Task: estimate the HSE06 result for a vanadium dopant on a zirconium site in baddeleyite (zirconium oxide).
Answer: shortest V–O separation, defect charge +1 1.69 Å, distance of the V atom from the lattice site, charge +1 0.23 Å, shortest V–O separation, defect charge 0 1.81 Å, distance of the V atom from the lattice site, charge 0 0.17 Å, shortest V–O separation, defect charge -1 2.02 Å and distance of the V atom from the lattice site, charge -1 0.07 Å

Task: estimate the DD-RSH-CAM result for a vanadium dopant on a hafnium site in orthorhombic hafnium dioxide (Pca21).
Answer: shortest V–O separation, defect charge +1 1.65 Å, distance of the V atom from the lattice site, charge +1 0.22 Å, shortest V–O separation, defect charge 0 1.73 Å, distance of the V atom from the lattice site, charge 0 0.25 Å, shortest V–O separation, defect charge -1 2.03 Å and distance of the V atom from the lattice site, charge -1 0.09 Å